Compound, Space group, Method, Remark, net spin moment [μB/atom]
Fe₂Ni₂BaN₄, Pm, r2SCAN, -, 0.06
Ta₂CoS₆, R3̄m, r2SCAN+rVV10, the magnetic order is undecided, 0.02